crystal  symmetry  system  functional  result
NaBH4  P42/nmc  Si on B's site  r2SCAN with HSE06 band edges  emission width at 300 K (hole capture at charge 0) 1.17 eV
(101) Ti2Mn2CoIrSi2 surface  P-4m2  terminated by 2 Mn over 2 Si  r²SCAN  work function 3.65 eV
wurtzite aluminum nitride  P63mc  Ti-for-Al substitution next to a Zr-for-Al substitution  HSE  net spin moment (charge +2) 0 μB; net spin moment (charge +1) 1 μB; net spin moment (charge 0) 2 μB; net spin moment (charge -2) 0 μB
InSbO4 (indium antimonate)  P21/c  Sb interstitial  r2SCAN with HSE06 band edges  transition level above valence band (+3/+2) 2.53 eV; transition level below conduction band (+3/+2) 0.21 eV; transition level above valence band (+2/+1) 2.64 eV; transition level below conduction band (+2/+1) 0.10 eV; transition level above valence band (+1/0) 2.71 eV; transition level below conduction band (+1/0) 0.02 eV
CoRh2Se4  C2/m  -  r²SCAN  nearest neighbours (Rh–Se) 2.47 Å; nearest neighbours (Co–Se) 2.54 Å
ZnSiF6 (zinc fluorosilicate)  P-31c  neutral Si monovacancy, Si-rich chemical potentials  r²SCAN  formation energy 20.12 eV
ZrCuSn2  P4/nmm  neutral Zr vacancy, Zr-rich  r²SCAN  formation energy 2.53 eV
(NH4)2VOF4  Pna21  (110) surface, ending in H (out of NH2O) over NHO (out of NH2O) and HF  r2SCAN+U+rVV10  outer atoms move out from slab middle (H) -0.24 Å